Computed values

HSE06@PBE gives t-HfO2 (100) (t_film = 9.0 Å) an ionization potential of 6.23 eV.